First-principles data

Calculations on ordered Mg0.8Cd0.2S (I-4m2) (at 300 K) with r²SCAN yield a phonon thermal conductivity (κph) of 12 W m⁻¹ K⁻¹, an isotopically pure κph of 13 W m⁻¹ K⁻¹, a κph with boundary scattering for 100 nm grains of 7.1 W m⁻¹ K⁻¹, a lattice contribution to the thermal diffusivity of 7.8 mm²/s, a volumetric heat capacity at constant volume of 1.58 MJ/(m³ K) and an anharmonic linewidth/frequency (heat-capacity-weighted, %) of 0.90. With r²SCAN, we obtain for BaBiO2Cl (Cmcm) (at 300 K) a phonon thermal conductivity (κph) of 3.7 W m⁻¹ K⁻¹, an isotopically pure κph of 3.7 W m⁻¹ K⁻¹, a κph with boundary scattering for 100 nm grains of 2.8 W m⁻¹ K⁻¹, a lattice contribution to the thermal diffusivity of 2.2 mm²/s, a volumetric heat capacity at constant volume of 1.66 MJ/(m³ K) and an anharmonic linewidth/frequency (heat-capacity-weighted, %) of 2.6.